Simulation summary

With SevenNet-l3i5 (machine-learned potential), we obtain for ordered GaAs₀.₅Sb₀.₅ (P3m1) a volume of 27 Å³/atom. With PBEsol, we obtain for chlorine at the sulfur position (4-fold site) in KFe₂S₃ (Cmcm) (1 in 12) (remark: doubtful) a substitution energy of 1.3 eV. Calculations on indium at the silicon position in 2H-SiC (1 in 18) with PBEsol yield a lattice constant a of 3.098 Å, a lattice constant c of 5.109 Å, a mean distance from the doped site to its 4 nearest neighbours of 2.132 Å and a change in volume per atom of 2.673 %. With PET-MAD-S 1.6 (machine-learned potential), we obtain for InGa₃As₃Bi (Amm2) a volume of 26 Å³/atom. Calculations on lead at the antimony position in Cu₂Sb (P4/nmm) (1 in 8) with r2SCAN yield a density of states within about 0.4 eV of the Fermi level of 0.286 states/eV per atom. Calculations on InGaPSb (P3m1) with PBE yield a density of states within about 0.2 eV of the Fermi level of 0.160 states/eV per atom and a mean Fermi velocity of 3.417 10⁵ m/s. With r2SCAN+D3(BJ), we obtain for Nb₂SeS₃Br₄ (Cm) a hole mass (harmonic mean over directions) of 1.883 m_e. Calculations on the (11-20) surface of InGa3AlP5 (R3m) (5.9 Å film) with r2SCAN yield a surface energy of 0.9 J/m2. With PET-OMat-S (machine-learned potential), we obtain for IrCo₂Ni (P3m1) a shear modulus (Hill average) of 104.0 GPa, a Young's modulus (Hill average) of 269.0 GPa, an elastic constant C11 of 386.9 GPa, an elastic constant C12 of 153.8 GPa, an elastic constant C13 of 127.7 GPa and an elastic constant C33 of 368.4 GPa. With PBE, we obtain for a film with its surfaces parallel to the (100) planes of GeO₂ (about 11 Å thick, with Te for the outermost O) a density of states within about 0.2 eV of the Fermi level of 0.216 states/eV per atom. Calculations on an ultrathin sheet of MgSn₅O₆ (Pm) (2 layers) with HSE06@PBE yield a calculated band gap of 1.9 eV. With r2SCAN+rVV10, we obtain for antimony at the tellurium position (site 4 of 5) in W₂Mo₂Te₅SSe₂ (Cm) (1 in 10) a lattice constant a of 28.27 Å, a lattice constant b of 3.425 Å, a lattice constant c of 5.938 Å, a mean distance from the doped site to its 3 nearest neighbours of 2.767 Å and a change in volume per atom of -0.216 %.